Compound & Symmetry & Case & Functional & Remark & Result \\
\hline
Cr2Te2BrI & Pmm2 & - & HSE06+D3(BJ) & - & magnetic moment per atom 1.0 μ_B/atom \\
(001)-oriented D0a MoNi3 surface & - & 13.2 Å thick layer & r2SCAN & - & average nearest-neighbor distance ⟨dNN⟩ 2.461 angstrom; film thickness t from the outermost nuclear positions 11.53 angstrom; minimum distance between any two atoms 2.431 angstrom \\
trigonal lithium thallium titanium chloride (LiTl2TiCl6) & #164 & - & r2SCAN & - & magnetic moment per atom 0.1 μ_B/atom \\
(110)-oriented monoclinic Pd-Ni-Sn compound PdNi2Sn4 surface & #12 & 3.9 Å thick layer & r2SCAN+rVV10 & - & calculated E_gap 0.0 eV \\
trigonal hafnium platinum selenide (HfPt4Se10) & #164 & neutral vacancy on the Se sublattice (site 3 of 5), 45-atom supercell & r2SCAN+D3(BJ) & - & density of states within about 0.4 eV of the Fermi energy 0.208 states/eV per atom \\
triclinic RbNbI2Cl4 & #2 & - & PET-OMAD-S (machine-learned potential) & doubtful: the cell and its end members may not have kept one structure & ΔE_mix vs. R-3 RbNbCl6 and R-3 RbNbI6 10.62 meV/atom \\
PuIn & P4/mmm & - & LDA & - & magnetic moment per atom 2.8 μ_B/atom \\
(11-20)-oriented rhombohedral InAl4P3Sb2 surface & #160 & 4.1 Å thick layer & PBEsol & - & ionization potential 5.5 eV \\
tetragonal sodium magnesium indium selenide (NaMg2InSe4) & #121 & Pb substituting for In, site fraction 1/5 & HSE06 & - & a-axis length 6.237 angstrom; unit-cell edge length c 11.83 angstrom; average of the 4 shortest interatomic distances from the doping site 2.781 angstrom; per-atom volume change ΔV/V0 1.253 % \\
Ba2IrAgC & P4/mmm & - & HSE06 & - & density of states within about 0.4 eV of the Fermi energy 0.362 states/eV per atom \\
orthorhombic Zn3CdSSe2Te & #46 & - & r2SCAN+rVV10 & doubtful: it includes the strain energy of another functional's geometry & ΔE_mix vs. Amm2 Cd4SSe2Te and Amm2 Zn4SSe2Te 13.88 meV/atom \\
monoclinic lanthanum gallium carbide (La3GaC) & #12 & - & r2SCAN & - & average distance between C and its 6 nearest neighbours 2.620 angstrom \\